VMoF6 in R-3, +2.25% uniaxial strain along [11-20], other dimensions held | r2SCAN meta-GGA (remark: without LO-TO splitting) | highest phonon wavenumber at q = 0 (without LO–TO splitting) 527 cm^-1
BaTiN2 in I-42d, at 10 gigapascals | r2SCAN meta-GGA | total (electronic + ionic) dielectric constant 18.0
Mg6Hf2ZrIn3 in C2/m | r2SCAN+rVV10 | mean atomic volume 20.9 A^3/atom
BaSrZrS4 in P21/m | EV93 | m_h* (harmonic average over directions) 1.596 m0